DFT results

At the EAM (force field) level, TaCu2 (P6/mmm) shows a G_VRH of 52.61 GPa, a Young's modulus (Voigt–Reuss–Hill average) of 140.0 GPa, an elastic tensor component C11 of 205.2 GPa, an elastic tensor component C12 of 91.20 GPa, an elastic tensor component C13 of 87.57 GPa and an elastic tensor component C33 of 315.6 GPa.